[r2SCAN] (100)-oriented WMo8 surface [I4/mmm], 9.4 Å thin film: workfunction = 3.8 eV
[HSE06] NaTaOCl4, neutral Na vacancy (V_Na) in a sheet, 28-site supercell: workfunction = 8.5 eV
[HSE06] (110)-oriented TiTaWRu surface [P4mm], 8.9 Å thin film: workfunction = 4.6 eV
[r2SCAN+rVV10] NbFe2Te3 [P21/m], two-dimensional structure, layer count 1: workfunction = 4.6 eV
[PBEsol] (100)-oriented Pt3Cu4 surface [C2/m], 10.4 Å thin film: workfunction = 4.9 eV
[r2SCAN] (100)-oriented CaRh2Ge2 surface [P4/nmm], 4.2 Å thin film: workfunction = 4.0 eV
[PBEsol] Au4CuGa, (010) thin film, thickness ≈ 11 Å, indexed as {001} in the underlying tetragonal cell, Pt substituted for the outermost Au: workfunction = 5.6 eV
[HSE12s] (100)-oriented W3Mo surface [I4/mmm], 6.7 Å thin film: workfunction = 4.9 eV
[EV93] (100)-oriented CaZnAl surface [Imm2], 4.5 Å thin film: workfunction = 3.0 eV
[PBEsol] (10-11)-oriented Rh2ZnSn4 surface [R-3m], 11.1 Å thin film: workfunction = 4.4 eV
[PBEsol] (110)-oriented Cr8Ru surface [I4/mmm], 12.1 Å thin film: workfunction = 5.0 eV
[LDA] (10-10)-oriented Mg5Cu surface [P-62m], 9.2 Å thin film: workfunction = 3.6 eV
[LDA] (110)-oriented Fe2PtAu surface [P4/mmm], 7.6 Å thin film: workfunction = 5.3 eV
[r2SCAN+SOC] (010)-oriented BaSn5Te6 surface [C2/m], 6.8 Å thin film: workfunction = 4.7 eV
[r2SCAN+SOC] (10-11)-oriented Ru2Pt3 surface [R-3m], 9.4 Å thin film: workfunction = 5.1 eV
[LDA] (110)-oriented Zr4TiC5 surface [I4/mmm], 9.2 Å thin film: workfunction = 4.4 eV
[PBEsol] Ca2Pd [P-62m], (10-10) surface, 20.5 Å film: workfunction = 2.7 eV
[GAM] TiTa4W5 [P4/mmm], (110) surface, 9.0 Å film: workfunction = 4.7 eV
[LDA] BaRuZnP, (100) thin film, film thickness ~8 Å, plane indexed on the ordered lattice: workfunction = 3.1 eV
[r2SCAN] Ti3NSe [Cmcm], (110) surface, 12.2 Å film: workfunction = 3.6 eV
[rMS-RPBEl] (110)-oriented FePd2Au surface [P4/mmm], 7.8 Å thin film: workfunction = 4.7 eV
[HSEsol] (110)-oriented Y3ScAl4 surface [P4/mmm], 12.4 Å thin film: workfunction = 3.6 eV
[LDA] BaPdSn3, (100) thin film, thickness t ≈ 10 Å: workfunction = 4.0 eV
[PBEsol] (100)-oriented Mg6RhAg surface [I4/mmm], 4.6 Å thin film: workfunction = 3.6 eV
[r2SCAN-L] (11-20)-oriented Sr2PdGa3 surface [P-6m2], 4.3 Å thin film: workfunction = 3.2 eV
[WC] (100)-oriented Zr2Ni2In surface [Cmmm], 7.8 Å thin film: workfunction = 3.5 eV
[PBEsol] (10-10)-oriented ScPdP surface [P-62m], 11.3 Å thin film: workfunction = 3.0 eV
[PBEsol] Ta3Nb4Rh, (110) film, about 9 Å thick, with V for the outermost Nb: workfunction = 4.5 eV
[PBEsol] CaAu2GaAl, (100) thin film, thickness t ≈ 8 Å: workfunction = 4.0 eV
[HISS] (010)-oriented Y5CS5 surface [C2/m], 8.1 Å thin film: workfunction = 2.7 eV
[r2SCAN] BaPdGeSi2 [I4mm], (100) surface, 8.8 Å film: workfunction = 3.6 eV
[LDA] TiCrC [R3m], (11-20) surface, 5.9 Å film: workfunction = 3.3 eV